Computed values

[GGA-PBEsol] titanium niobium silicide Ti2NbSi (space group Cmcm, #63): bulk modulus = 159 GPa
[r²SCAN] Ru2FeSi (space group Fm-3m): bulk modulus = 270 GPa